formula & case & method & remark & log10 of the net rate per site in s⁻¹ at 150 °C, ignoring competing reactions & log10 of the net rate per site in s⁻¹ at 250 °C, ignoring competing reactions & log10 of the net rate per site in s⁻¹ at 350 °C, ignoring competing reactions & log10 of the net rate per site in s⁻¹ at 450 °C, ignoring competing reactions \\
\hline
OH-terminated amorphous SiO2 (4.1 OH nm⁻²) & reaction Mo(PhEt)2 → Mo(PhEt)* + PhEt (Mo(PhEt)2 = bis(ethylbenzene)molybdenum), 1.45 nm² periodic slab, gas held at 10 Pa & transition-state theory on rev-vdW-DF2//r2SCAN+rVV10 & this method missed its lab check on sticking probabilities; a lower path may exist; from a constrained structure, not a true saddle; one patch of a glass that a learned potential made; the slab has a lower form; with estimated vibrations & -18.1 & -14.8 & -12.7 & -11.2 \\